triclinic HfNbTi2C4 [P-1, triclinic] | TM | near-Fermi-level density of states (DOS, window half-width ≈ 0.4 eV) 0.236 states/eV per atom
CaCu5-type YCo5 | DFT (PBEsol) | near-Fermi-level density of states (DOS, window half-width ≈ 0.4 eV) 1.458 states/eV per atom | spin polarisation of the electronic states near the Fermi level -66.83 % | maximum atom-resolved spin moment 1.460 Bohr magnetons [lab value: ordered moment = 1.72 μB (CaCu5 type, for Co, 3g site, neutron diffraction)]
hexagonal Hf5Ge3 [P63/mcm, hexagonal], Mg_Hf center (15-fold site), substitution level 1/20 | DFT (PBEsol) | near-Fermi-level density of states (DOS, window half-width ≈ 0.4 eV) 0.484 states/eV per atom
cubic K2RuBr6 [Fm-3m, cubic], Se_Br center, substitution level 1/24 | DFT-LDA | near-Fermi-level density of states (DOS, window half-width ≈ 0.4 eV) 0.548 states/eV per atom | spin polarisation of the electronic states near the Fermi level -40.43 % | total spin magnetic moment of the cell 4.998 Bohr magnetons | maximum atom-resolved spin moment 1.346 Bohr magnetons
tetragonal Zr3Pd5 [P4/mmm, tetragonal], Au_Pd center (site 2 of 3), substitution level 1/20 | HSE06 hybrid DFT | near-Fermi-level density of states (DOS, window half-width ≈ 0.4 eV) 0.419 states/eV per atom
AgInSeTe [R3m], S substituting for Te, 1 in 7 | vdW-DF-cx | near-Fermi-level density of states (DOS, window half-width ≈ 0.4 eV) 0.265 states/eV per atom
orthorhombic Sr2Pd2Au2As2BiSb [Imma, orthorhombic] | HSE06 hybrid DFT | near-Fermi-level density of states (DOS, window half-width ≈ 0.4 eV) 0.349 states/eV per atom | enthalpy of mixing ΔH_mix from the P4/nmm end members SrPdAuAsSb and SrPdAuAsBi -4.075 meV atom⁻¹
hexagonal Ta2WN3 [P-6m2, hexagonal] | MS-PBEl | near-Fermi-level density of states (DOS, window half-width ≈ 0.4 eV) 0.326 states/eV per atom
Co2AuSi4 [R-3m] | DFT (PBEsol) | near-Fermi-level density of states (DOS, window half-width ≈ 0.4 eV) 0.397 states/eV per atom
triclinic PtAgCu8Al2 [P1, triclinic], Li_Ag center, substitution level 1/4 | DFT-LDA | near-Fermi-level density of states (DOS, window half-width ≈ 0.4 eV) 0.276 states/eV per atom
orthorhombic Cu3SbSe4 [Pmn21, orthorhombic], P_Se center (site 1 of 3), substitution level 1/16 | r2SCAN meta-GGA | near-Fermi-level density of states (DOS, window half-width ≈ 0.4 eV) 0.339 states/eV per atom
tetragonal Cu4Rh2TiAl5 [I4/mmm, tetragonal] | DFT (PBEsol) | near-Fermi-level density of states (DOS, window half-width ≈ 0.4 eV) 0.383 states/eV per atom